Computed values

amorphous Ta2O5 with 4.7 OH groups/nm², Cl atom (in AlCl2; bonded to Al; accepting an H bond from O) of the adsorbed product of the step O-H* + AlCl3 → O-AlCl2* + HCl, coverage 0.79 per nm² by r2SCAN+rVV10 (remark: one small patch, and a learned potential made the glass; the surface is metastable, as it has a lower form; the product may have lower forms) -> bond length Cl-Al 2.18 Å, hydrogen-bond length from H to its acceptor (accepted from O) 2.31 Å, height above the adsorbate-free surface's top heavy atom 0.2 Å